Sc3Hf4Zr4 in P-1, triclinic | SG4 | DOS within ~0.4 eV of EF 1.422 states/eV per atom
ZrCuGaGe in P4/nmm, tetragonal | DFT-PBEsol | DOS within ~0.4 eV of EF 0.472 states/eV per atom
Ti2C in R-3m, rhombohedral | DFT (LDA) | DOS within ~0.4 eV of EF 0.662 states/eV per atom
V5RhSi2 in P-4m2, Ru substituting for Rh, 1 in 4 | DFT-HSE06 | DOS within ~0.4 eV of EF 0.456 states/eV per atom
CaMg2Cu2 in C2/m, monoclinic, neutral interstitial B atom (B_i), 45-atom host supercell | DFT-PBEsol | DOS within ~0.4 eV of EF 0.465 states/eV per atom
Ca4InSb in P4/mmm, tetragonal | DFT-r2SCAN | DOS within ~0.4 eV of EF 0.334 states/eV per atom
ZrTa5Mo6 in C2/m, monoclinic, neutral Zr-on-Mo antisite (Zr_Mo) (14-fold site), 24-atom host supercell | BEEF-vdW | DOS within ~0.4 eV of EF 0.945 states/eV per atom
Sr2CaCu2 in P4/mbm, tetragonal, Cd atom occupying a Ca lattice site (Cd_Ca), site fraction 1/6 | r²SCAN+SOC | DOS within ~0.4 eV of EF 0.619 states/eV per atom
TaNbCN in P6_3mc, hexagonal, neutral missing N atom (v_N), 32-atom host supercell | DFT-PBEsol | DOS within ~0.4 eV of EF 0.313 states/eV per atom
V3Mo3Sn2 in R32, rhombohedral, neutral Mo-on-Sn antisite (Mo_Sn), 32-atom host supercell | DFT-r2SCAN | DOS within ~0.4 eV of EF 0.590 states/eV per atom
corundum-type V2O3 in R-3c, rhombohedral, Pb atom occupying a vanadium lattice site (Pb_V), site fraction 1/16 | DFT-PBEsol (remark: doubtful) | DOS within ~0.4 eV of EF 0.674 states/eV per atom | spin polarisation near the Fermi level 35.43 % | M_tot per cell 10.35 μ_B | max. atomic spin moment ms 1.337 μ_B
YSc3Si6Ge6 in Cm, monoclinic | DFT-PBEsol | DOS within ~0.4 eV of EF 0.356 states/eV per atom | GH 62.18 GPa | VRH-averaged elastic modulus E 152.5 GPa | max. Γ phonon freq. (computed cell) 410.9 1/cm | ΔE_mix vs. C2/m Y2Si3Ge3 and C2/m Sc2Si3Ge3 9.413 meV per atom | isotropic Poisson ratio (VRH) 0.227